Simulation summary

Compound, Symmetry, Method, Result, experiment
Cr2O6VZr, No. 146, r2SCAN meta-GGA, volume 11 Å³/atom, -
FeBeSi, Fdd2, r2SCAN meta-GGA, magnetic moment 0.0 μB/atom, -
CoKMn2O6, No. 12, r2SCAN+U, shear modulus 39 GPa; Young's modulus 99 GPa, -
Hf2O9V2, No. 12, r2SCAN+U, density 5.34 g/cm³; energy above competing phases 16 meV/atom, -
CaPt3Si, No. 99, r2SCAN meta-GGA, resistivity at 300 K of a square wire 8 nm wide in r2SCAN 22.6 μΩ cm, -
Ge3Nb12Sb, No. 202, r2SCAN meta-GGA, calculated band gap 0.0 eV, -
GeTa2V3, No. 194, r2SCAN meta-GGA, magnetic moment 0.0 μB/atom, -
(2 0 -3) I3Sb2Tl surface, No. 12, r2SCAN+rVV10, surface energy 0.2 J/m2, -
(11-20) AsCd3InS3 surface, No. 156, r2SCAN+rVV10, surface energy 0.6 J/m2, -
BaBiF4Sr2, No. 99, r2SCAN meta-GGA, magnetic moment 0.0 μB/atom, -
GaLa2O2Pd5, No. 139, r2SCAN meta-GGA, magnetic moment 0.0 μB/atom, -
KNbMo2Si6N12, R32, HSE06 hybrid DFT, calculated band gap 2.3 eV, -
In4Nb, No. 229, "a learned potential, on a structure that the potential relaxed and DFT didn't", "volume by a learned potential, on a structure that it relaxed and DFT didn't 27.01 Å³ per atom; formation energy by a learned potential, on a structure that it relaxed and DFT didn't 0.062 eV per atom; energy above rivals by a learned potential, on a structure that it relaxed and DFT didn't 150 meV per atom", -
CuKO2, No. 63, r2SCAN+U, density 2.86 g/cm³; energy above competing phases 78 meV/atom, -
Cl6TlV, No. 15, r2SCAN+rVV10, volume 24 Å³/atom, -
ClFO3, No. 160, r2SCAN+rVV10, density 2.17 g/cm³; energy above competing phases 103 meV/atom; cohesive energy 2.28 eV/atom, "ClFO3 (tetragonal): density 2.19 g/cm³ (powder, low-temperature solid)"